Within DFT (r2SCAN), CaZnPb in P6_3/mmc, hexagonal (crystal structure from r2SCAN) is found to have an a-axis ρ₀λ figure of merit in the constant-mean-free-path approximation of 83.5 ×10⁻¹⁶ Ω m², a ρλ along the c axis at constant λ of 352 ×10⁻¹⁶ Ω m² and a resistivity × mean free path (constant MFP, based on direction-averaged conductivity) of 112 ×10⁻¹⁶ Ω m².

Within RPBE//rev-vdW-DF2, Ni(iPr-dad) adsorbed on Si-terminated NiSi2(111) (iPr-dad: 1,4-diisopropyl-1,4-diazabutadiene) (remark: the same calculation in rev-vdW-DF2 missed its lab check) is found to have a formation energy relative to Ni(s), CH4(g), NH3(g) and H2(g) of 8.87 eV.

Within RPBE on r2SCAN geometries, the recoil ejection of Cl from the surface of hydrogen-terminated silicon (100)-(2×1) with singly capped dimer atoms and 1.7 × 10¹⁴ cm⁻² of chlorine in place of hydrogen (topmost Cl, bonded to 1 surface Si atom, initial velocity along the outward normal, 1.18 nm² supercell, T = 0 K) (remark: the same calculation in r2SCAN missed its lab check on differences between elements' cohesive energies) is found to have an unrelaxed removal energy of neutral Cl (all atoms fixed) of 3.90 eV.

Within LC-ωPBE-D3(BJ)/SMD//B3LYP-D4, the H2O2 + GeH2(OH)(SiH3) reaction yielding H2O + GeH(OH)2(SiH3) in water (1 M undissociated species in pure water, implicit solvent only) (remark: checked against only a few measurements) is found to have a free-energy change ΔG from reactants to products at 25 °C of -375.7 kJ/mol.

Within LAK ΔSCF on r2SCAN geometries, an In atom (neighbours O at 2.11, 2.16, 2.19 and 2.29 Å; H at 1.77 Å; nearest metal Zn at 3.12 Å; 1.77 Å from the defect) at interstitial H (charge -1; as H on metal; nearest metals In at 1.8 Å, In at 2.9 Å, Zn at 3.3 Å, In at 3.4 Å and Zn at 3.5 Å) in low-density amorphous InGaZnO4 (5.24 g/cm³) (remark: not checked against measurements; a learned potential made the glass; usually not the lowest form at this charge; without the cell's charged background, about 0.2 eV higher per unit of positive charge) is found to have an In 3d binding energy relative to the average for indium in the defect-free film of -0.23 eV.

the reaction Ir(chd)* → Ir* + chd* on Ir(111) (chd: 1,3-cyclohexadiene) was studied in rev-vdW-DF2 (remark: this method missed its lab check; DFT didn't follow the whole path), where its activation energy (Ea) relative to the adsorbed reactant state equals 1.07 eV.

a P42/nmc-phase HfO2(100) slab between two Si-terminated CoSi2(001) contacts held at the same potential (8 cation planes thick, clamped to the polar phase's lattice, pseudocubic indices, fourfold axis in the plane along the polar phase's long axis, fluorite-type CoSi2 strained to fit the film, abrupt single-domain model) was studied in RPBE on r2SCAN+rVV10 geometries (remark: not checked against measurements; the electrode is strained by up to 5.6%; the film's middle turned polar), where its ΔE vs. the same capacitor with a polar film equals 0 meV per formula unit.

an isolated pair of neutral Ne and Os atoms (lowest electronic state found, classical scattering by the repulsive part of the potential, by centre-of-mass energy) was studied in scalar-relativistic Hartree-Fock (remark: not checked against measurements), where its σm at 100 eV equals 3.40 Å², its σm at 300 eV equals 2.01 Å², its σm at 1000 eV equals 1.05 Å² and its σm at 3000 eV equals 0.526 Å².

Within r2SCAN+rVV10//rev-vdW-DF2, Ta(CH3NCH2) on Si-terminated TaSi2(10-12) (remark: the same calculation in rev-vdW-DF2 missed its lab check) is found to have a formation energy relative to Ta(s), CH4(g), NH3(g) and H2(g) of 1.48 eV.

Within r2SCAN molecular dynamics, one impact of a neutral 4 eV Xe atom on bare Pt(111) slab (polar angle of incidence 45°, impact parameters of 1.63 Å and 1.95 Å with respect to two first-layer Pt atoms, surface temperature 0 K, depth counted downward from the top host atom) (remark: one trajectory, not a mean) is found to have a slab kinetic energy at 159.9 fs of 0.30 eV, a slab kinetic energy at 171.9 fs of 0.49 eV, a slab kinetic energy at 243.9 fs of 0.48 eV, a slab kinetic energy at 315.9 fs of 0.45 eV, a slab kinetic energy at 387.9 fs of 0.90 eV and a slab kinetic energy at 459.9 fs of 0.52 eV.

the gas-phase reaction InMe(NH2)2 → InMe(NH2) + NH2 was studied in CCSD(T)//PBE0-D3(BJ) (remark: not checked against measurements), where its bond dissociation enthalpy at 298 K equals 309.9 kJ/mol.

the gas-phase reaction P(NMe2) → P + NMe2 was studied in PBE0-D3(BJ) (remark: not checked against measurements), where its bond dissociation enthalpy at 298 K equals 277.4 kJ/mol and its entropy of reaction at 298 K and 1 bar equals 144 J/(mol K).